{"formula": "(101) surface of α-cristobalite SiO2 with 4.9 NH2 groups per nm²", "case": "band of the Si-N stretch of NH2 bonded to Si (mixed with the motion of the slab's own bonds; 7 modes per cell) at the reacting site before the step N-H* + HfCl4 → N-HfCl3* + HCl, cell covering 1.6 square nanometres", "xc": "HSE06-D3(BJ)", "remark": "such values missed their lab check in r2SCAN+rVV10; one of several forms of this termination", "intensity-weighted band centre (harmonic) [1/cm]": 907}